Calculated properties

We ran RPBE on Mo at the Σ3 (111)[1-10] symmetric tilt grain boundary in fcc Cu (one solute atom per 0.66 nm²) (remark: the same calculation in r2SCAN missed its lab check) and found that its impurity segregation energy from substitutional solution in bulk copper, energetically most favourable site (negative if bound) is -0.03 eV.